First-principles data

r2SCAN+U run on Na5Mn3O8 [P1, #1] finished: magnetic moment = 0.00 μB per atom